When Hf0.5Zr0.5O2 with the monoclinic P21/c structure and dual cation substitution by Si (3.12%) and Ce (3.12%) (stress-free, one quasi-random Hf15Zr15SiCeO64 cell) is calculated with r2SCAN meta-GGA (remark: not checked against measurements), the mean optical permittivity is 4.70. We ran r²SCAN+rVV10 on the in-layer H interstitial in free-standing GaS monolayer (remark: one charge is never the lowest in HSE06 (negative U); such values missed their lab check) and found that its transition level above valence band (+1/0) is 1.74 eV, its transition level below conduction band (+1/0) is 1.07 eV, its transition level relative to the vacuum level (+1/0) is -4.76 eV, its transition level above valence band (0/-1) is 1.41 eV, its transition level below conduction band (0/-1) is 1.39 eV and its transition level relative to the vacuum level (0/-1) is -5.08 eV.